At the PET-MAD-S 1.6 (machine-learned potential) level, a (110)-oriented surface of Cs₂SiF₆ (cesium fluorosilicate) (space group Fm-3m, #225) (9.4 Å slab) shows a surface formation energy of 0.2 J/m^2.

At the DFT-HSE06 level, a zinc-blende gallium antimonide(110) slab (17.3 Å slab) shows an E_vac − E_VBM of 4.8 eV. As measured, it has an ionisation energy of 4.76 eV (single crystal, (110) face, photoelectric threshold).

According to DFT-PBEsol, an orthorhombic indium monosulfide(001) slab (7.9 Å slab) has a conduction band minimum below the vacuum level of 4.3 eV.

At the DFT-PBE level, an Au_Cu center in Cu₂Al₃ (space group R-3m, #166) (7.14% Au doping) shows a lattice parameter along the a axis of 2.853 Å, a lattice parameter c of 31.04 Å, a doped-site bond distance d_avg, averaged over the 12 nearest neighbours of 2.785 Å and a ΔV_atom/V_atom of 1.432 %.

According to DFT-PBEsol, W₂MoSi₆ (space group C222, #21) (remark: doubtful) has a Voigt–Reuss–Hill shear modulus of 158.8 GPa, a Hill Young's modulus EH of 387.5 GPa, a Poisson's ratio (Voigt–Reuss–Hill average) of 0.220, an isotropic aggregate VP of 7.102 km s⁻¹, a transverse wave speed cT in a polycrystalline solid of 4.255 km s⁻¹ and an elastic-constant Debye temperature TD of 591.6 K.

At the DFT-PBEsol level, an Au_Mg center (14-fold site) in K₂Mg₅Sn₃ (space group I4/mmm, #139) (20% Au doping) shows a lattice parameter along the a axis of 5.062 Å, a lattice parameter c of 21.71 Å, a doped-site bond distance d_avg, averaged over the 14 nearest neighbours of 3.152 Å and a ΔV_atom/V_atom of -1.863 %.

At the DFT-PBEsol level, an In_Hg center (site 2 of 2) in ordered Hg₀.₅Zn₀.₅Te (space group R3m, #160) (12.5% In doping) shows a lattice parameter along the a axis of 4.446 Å, a lattice parameter c of 44.15 Å, a doped-site bond distance d_avg, averaged over the 4 nearest neighbours of 2.819 Å and a ΔV_atom/V_atom of 0.853 %.

At the DFT (LDA) level, a FeNiB(110) slab (space group Fmmm, #69) (5.3 Å slab) shows a work function φ of 4.6 eV.

At the DFT-PBEsol level, PbCd₅SeS₄Te (space group Cm, #8) shows an average nearest-neighbor distance around Se (CN = 3) of 2.622 Å and an average nearest-neighbor distance around S (CN = 3) of 2.567 Å.

At the DFT-PBEsol level, a Se_S[0] center (site 2 of 4) in Mg₂Zn₃S₄Se (space group Cm, #8) (30-atom simulation cell, with respect to the elemental phases) shows an E_f of 0.3 eV.

According to DFT-PBEsol, a 2D form of CdCl₂ (cadmium(II) chloride) has an E_vac − E_VBM of 7.9 eV.

At the HSEsol level, an Y_La[0] center in LaYAl₂O₆ (space group R32, #155) (calculated in a cell of 40 atoms) shows a calculated largest eigenvalue gap in the neighborhood of the Fermi level of 6.302 eV and a calculated occupied-unoccupied gap of 6.302 eV.